Rh(hfac)(CO)2 adsorbed on Rh(211) precovered with 5.6 NH per nm² (1.78 nm² cell, hfac: hexafluoroacetylacetonate) was studied in rev-vdW-DF2, where its net Bader charge on the adsorbate equals -1.13 e, its work function change on adsorption equals 0.89 eV and its highest harmonic wavenumber of the adsorbate equals 3035 cm-1.